Calculated properties

InGaZnO4 in R3m was studied in r2SCAN, where its volume per atom equals 12 A^3/atom.
Within SevenNet-l3i5 (machine-learned potential), orthorhombic ReRu3Co2 in Amm2, #38 is found to have a bulk modulus B0 of 283 GPa.
monoclinic NiCu6 in C2/m, #12 (+0.75% uniaxial strain along [010]) was studied in r2SCAN, where its longest Ni–neighbour distance in the first coordination sphere equals 2.536 Å and its mean transverse normal strain equals -0.269 %.
rhombohedral ordered Hg0.8Zn0.2Se0.4Te0.6 in R3m, #160 was studied in Stillinger-Weber (force field), where its volume per atom equals 30 A^3/atom.
trigonal CdZn5Se4Te2 in P31m, #157 (-1.6% biaxial strain in the (0001) plane) was studied in PBEsol, where its volume per atom equals 25 A^3/atom.
orthorhombic V11Co in Immm, #71 (-1.2% uniaxial strain along [001]) was studied in PBEsol, where its average DOS within approximately ±0.4 eV of the Fermi level equals 1.250 states/eV per atom, its E_strain equals 0.398 meV atom⁻¹ and its uniaxial stress (tension positive) equals -1.255 GPa.
monoclinic C8H24In2N2 in P2_1/c, #14 (on the lattice of C8H24Al2N2) was studied in DD-RSH-CAM, where its calculated lowest direct bandgap equals 7.448 eV.
trigonal SnTaMoS6 in P3m1, #156 (at 3 GPa) was studied in M06-SX, where its average DOS within approximately ±0.2 eV of the Fermi level equals 0.175 states/eV per atom.
CuSn2O3 in P4mm (+1.5% uniaxial strain along [110]) was studied in OFR2, where its average DOS within approximately ±0.4 eV of the Fermi level equals 0.275 states/eV per atom.
Sr6In2O in Fm-3m (+1% uniaxial strain along [111], other dimensions held) was studied in r2SCAN, where its nearest-neighbor distance averaged over all atoms equals 2.846 Å, its minimum first-shell distance around Sr equals 2.580 Å and its longest Sr–neighbour distance in the first coordination sphere equals 2.580 Å.
orthorhombic Cr2P (dichromium phosphide) in Pnma, #62 was studied in PBEsol, where its average DOS within approximately ±0.4 eV of the Fermi level equals 1.038 states/eV per atom, its spin polarization near EF equals 1.46 % and its largest local spin magnetic moment μ_spin equals 1.018 Bohr magnetons.
Within optB88-vdW, Cs2TeCl4Br2 in I4/mmm is found to have an enthalpy of formation of -1.5 eV per atom.
Within r2SCAN, rhombohedral Pt3Fe4 in R3, #146 is found to have a c13 of 129.1 GPa, a c33 of 320.6 GPa, a c44 of 42.08 GPa, a largest local spin magnetic moment μ_spin of 3.160 Bohr magnetons, a VRH Poisson's ratio of 0.421 and a polycrystalline P-wave velocity of 4.204 km s⁻¹.
LaMnSbO6 in P312 (+2% biaxial strain in the (0001) plane) was studied in HSE06, where its calculated band gap equals 3.9 eV.
Within r2SCAN, orthorhombic Ti3WO8 in Immm, #71 (remark: doubtful) is found to have a largest local spin magnetic moment μ_spin of 0.588 Bohr magnetons.
Within PET-OMat-S (machine-learned potential), VTaNbN3 in P3m1 is found to have a shear modulus (VRH average) of 96.53 GPa, a VRH Young's modulus of 259.8 GPa, a c11 of 411.1 GPa, a c12 of 188.7 GPa, a c13 of 245.1 GPa and a c33 of 342.2 GPa.